r²SCAN predicts that the (0 2 1) surface plane of SnGe2O6 (Pbcn) has a surface energy per unit area of 1.4 J/m².
PBEsol predicts that the (2 1 1) surface plane of Nb-Al-Sn compound Nb6AlSn (Pm-3) has a surface energy per unit area of 2.1 J/m².
r²SCAN predicts that the (130) surface of Hf2Ta6MoSn3 (Cccm) has a surface energy per unit area of 2.1 J/m².
r²SCAN gives the (20-21) surface of TaC (P63/mmc) a surface energy per unit area of 2.8 J/m². Experimentally, TaC (phase not stated) has a mean surface energy of 1.29 J/m² (1373 K).
r²SCAN gives the (2 1 0) surface plane of zinc diarsenide (P21/c) a surface energy per unit area of 0.5 J/m².
r²SCAN predicts that the (01-15) surface plane of ScMg8N2 (scandium magnesium nitride) (P-3m1) has a surface energy per unit area of 0.8 J/m².
r²SCAN+rVV10 gives the (1 1 1) surface plane of Ag-In compound AgIn (Pm-3m) (remark: perhaps lowered by a distortion) a surface energy per unit area of 0.6 J/m².
r²SCAN gives the (10-12) surface plane of InAgTl2Sb2Te2Se4 (P-3m1) (remark: perhaps lowered by a distortion) a surface energy per unit area of 0.3 J/m².
r²SCAN predicts that the (0001) surface of PbNb2O6 (P-31m) (remark: may be polar) has a surface energy per unit area of 1.2 J/m².
r²SCAN gives the (1 0 0) surface plane of Ag2AuIrS4 (silver gold iridium sulfide) (Pbam) a surface energy per unit area of 0.6 J/m².
r²SCAN gives the (10-11) surface plane of Nb-Mo compound Nb3Mo4 (R-3m) a surface energy per unit area of 3.1 J/m².
r²SCAN predicts that the (111) surface of AcPaO4 (I41/amd) has a surface energy per unit area of 0.8 J/m².
r²SCAN gives the (1 0 0) surface plane of Ga2ZnCo4Fe4Ti (I-4m2) a surface energy per unit area of 2.0 J/m².
r²SCAN predicts that the (0 0 1) surface plane of Nb-Zn-Ga compound NbZn2Ga (P4/mmm) has a surface energy per unit area of 1.8 J/m².
r²SCAN+rVV10 predicts that the (0 0 1) surface plane of TlYTe4 (thallium yttrium telluride) (P4/nmm) has a surface energy per unit area of 0.3 J/m².
r²SCAN gives the (100) surface of Tl2Mg2(SO4)3 (P213) a surface energy per unit area of 0.5 J/m².
r²SCAN+rVV10 predicts that the (0 0 1) surface plane of Na2SbBr5 (C2) has a surface energy per unit area of 0.1 J/m².
r²SCAN+rVV10 gives the (0 0 1) surface plane of ordered Zr0.5Ti0.5O2 (Pc) a surface energy per unit area of 1.4 J/m².
r²SCAN+rVV10 predicts that the (10-17) surface plane of tin thiohypodiphosphate (R-3) (remark: perhaps lowered by a distortion) has a surface energy per unit area of 0.2 J/m².
r²SCAN+rVV10 predicts that the (3 0 1) surface plane of nitrogen trifluoride (Fd-3) (remark: perhaps lowered by a distortion) has a surface energy per unit area of 0.0 J/m².
r²SCAN+rVV10 gives the (01-12) surface plane of S6As4O6 (R-3m) a surface energy per unit area of 0.2 J/m².
r²SCAN predicts that the (10-11) surface plane of Cr3Re2C4 (chromium rhenium carbide) (R3m) (spin polarization neglected) has a surface energy per unit area of 3.1 J/m².
r²SCAN+rVV10 predicts that the (1 0 1) surface plane of Tm5S7 (thulium sulfide) (C2/m) has a surface energy per unit area of 0.9 J/m².
r²SCAN+U predicts that the (0001) surface plane of Y4Ni3ZrO14 (yttrium nickel zirconium oxide) (R-3m) (spin polarization neglected) (remark: may be polar) has a surface energy per unit area of 1.6 J/m².